compound	symmetry	system	theory	result
Ba2AuCu intermetallic	P4/mmm	-	MS1	volume 31.2 Å^3/atom
indium gallium antimonide InGa5Sb6	R3	-2% isotropic strain within the (0001) plane	r2SCAN0	computed minimum vertical band gap 1.496 eV
Ga2Al5P7	R3m	-	PET-OMat-S+D3(BJ) (machine-learned potential)	C44 42.71 GPa; Poisson's ratio (Hill) 0.264; calculated Vickers hardness (empirical relation) 7.290 GPa; polycrystalline longitudinal sound velocity 7.233 km/s; isotropic aggregate VS 4.095 km/s; ΘD (elastic) 497.5 K
lithium potassium aluminum chloride LiK2AlCl6	Fm-3m	-	DFT (PBEsol)	bulk modulus K 28 GPa
SnGe2SiS8	P-4	fixed SnGe2SiSe8 cell	HSE06 hybrid DFT	computed minimum vertical band gap 3.484 eV
Ta3Sb2	R-3m	on the lattice of Sc3Sb2	HSE06 hybrid DFT	computed electronic band gap 0.00 eV
scandium aluminum nitride Sc3AlN4	Amm2	-	HSE06 hybrid DFT	volume 13.8 Å^3/atom
Ti3Mg2	R-3m	-	PBEsol+SOC	near-Fermi-level density of states (DOS, window half-width ≈ 0.2 eV) 1.308 states/eV per atom; maximum site-projected spin moment 0.717 Bohr magnetons; maximum absolute m_orb over all atomic sites 0.014 Bohr magnetons
francium zinc cadmium iodide Fr2ZnCdI6	P-3m1	-	DFT (PBEsol)	E_form -1.10 eV/atom
MgSn2Bi2	Cmc21	-	DFT (PBEsol)	E_form -0.06 eV/atom
MoRu2IrAl2 intermetallic	I4mm	-	HSE06 hybrid DFT	volume 13.5 Å^3/atom
calcium iodide CaI2	R-3m	-	PET-MAD-S 1.6+D3(BJ) (machine-learned potential)	average κL at 300 K 2.206 W/(m K); lattice thermal conductivity perpendicular to the c axis at 300 K 2.944 W/(m K); κL along the c axis at 300 K 0.732 W/(m K); directionally averaged lattice thermal conductivity at 300 K without isotope scattering 2.214 W/(m K)